Calculated properties

amorphous SiO2 with 4.1 OH per nm², band of the O-H stretch of hydrogen-bonded OH bonded to Si (the lower in wavenumber of 2 such; one mode per cell) at the reacting site before the step O-H* + O-MoCl4* → (O)2MoCl3* + HCl (earlier: MoCl5 binds at O-H and loses Cl as HCl), 1.5 nm² cell by DFT-PBEsol (remark: not checked against measurements; one small patch, and a learned potential made the glass) → surface-normal component of the infrared intensity per cell 170 km/mol
β-Si$_{3}$N$_{4}$(0001) (NH$_{2}$: 6.0 nm⁻², NH: 6.0 nm⁻²), band of the scissor of NH2 bonded to Si (mixed with the scissor of NH2 bonded to Hf; scissor of NH2 bonded to Hf and Si; 4 modes per cell) at the reacting site after the step N-HfCl(NH2)2* + NH3 → N-Hf(NH2)3* + HCl (earlier: HfCl4 binds at N-H and loses Cl as HCl, then NH3 replaces the grafted group's Cl with NH2, releasing HCl (twice)), cell covering 1.5 square nanometres by DFT-PBEsol (remark: not checked against measurements; the product may have lower forms; rough, from few k-points) → sum of the two in-plane components of the infrared intensity per cell 46 km/mol
otherwise H-covered Si(001)-2×1, band of the Si-H stretch of SiH bonded to Ge and two Si (one mode per cell) at the reacting site after the step Ge2H6(g) → Ge2H5* + H* (at the two atoms of one dimer (bare Si and bare Ge)), 2.4 nm² cell by rev-vdW-DF2 (remark: not checked against measurements; the product may have lower forms) → surface-normal component of the infrared intensity per cell 20 km/mol